DFT results

* (1 1 1)-oriented EuAgF4 surface (I41/amd): r²SCAN surface energy per unit area 0.6 J m⁻²
* BiCo2O6 (P-31m), (10-11) surface: r²SCAN surface energy per unit area 0.9 J m⁻²
* (0 0 1)-oriented ZrTaSb surface (I4/mmm): r²SCAN surface energy per unit area 1.0 J m⁻²
* Ga3AlP4 (I-42m), (001) surface: r²SCAN surface energy per unit area 1.2 J m⁻²
* (0 1 1)-oriented Ge5Si11 surface (P1): r²SCAN (remark: may be polar) surface energy per unit area 1.5 J m⁻²
* (1 1 0)-oriented Mg3MnS4 surface (P-43m): r²SCAN surface energy per unit area 0.7 J m⁻²
* (2 2 1)-oriented TiTaRu2 surface (Fm-3m): r²SCAN surface energy per unit area 2.6 J m⁻²
* (1 1 1)-oriented double perovskite Ba2YSbO6 surface: r²SCAN surface energy per unit area 1.7 J m⁻²
* (10-10)-oriented V2GeN surface (P63/mmc): r²SCAN surface energy per unit area 1.5 J m⁻²
* (2 0 1)-oriented P2O3F4 surface (Pcca): r2SCAN+rVV10 surface energy per unit area 0.2 J m⁻²
* C20H4B2F10 (P-1), (01-2) surface: r2SCAN+rVV10 surface energy per unit area 0.1 J m⁻²
* (1 1 1)-oriented pyrochlore La2Hf2O7 surface: r²SCAN (remark: may be polar) surface energy per unit area 1.6 J m⁻²
* (1 -1 2)-oriented Y4NiMn3O12 surface (P-1): r²SCAN surface energy per unit area 1.3 J m⁻²
* (1 1 1)-oriented half-Heusler TiNiSn surface, without spin polarization: r²SCAN surface energy per unit area 1.9 J m⁻²
* (1 0 0)-oriented BaIr2In3 surface (Cmcm): r2SCAN+rVV10 surface energy per unit area 1.0 J m⁻²
* (11-28)-oriented Sr2ZnGeSi2 surface (P63/mmc): r²SCAN surface energy per unit area 0.7 J m⁻²